Computed values

We ran HSE06-D3(BJ)//r2SCAN+rVV10 on the reaction O-H* + Ru(chd)(CO)3 → O-Ru(CO)3(chd·H)* (Ru(chd)(CO)3 = tricarbonyl(1,3-cyclohexadiene)ruthenium) at a full inhibitor layer of bis(dimethylamino)dimethylsilane (bound by SiMe2(NMe2)2 + H* → SiC4H12N* + C2H7N; 2.1 per nm²), less one molecule per cell, on amorphous SiO2 with 4.1 OH per nm² (1.45 nm² cell) (remark: not checked against measurements; an unconfirmed saddle; one patch of a glass that a learned potential made; the reference layer relaxed to a lower form; the slab has a lower form) and found that its E_TS relative to the separated reactants is 0.77 eV, its surface reaction barrier starting from the adsorbed state is 1.52 eV and its shift of the transition-state energy by the inhibitor, inhibited less uninhibited surface, each at its best site is 0.91 eV.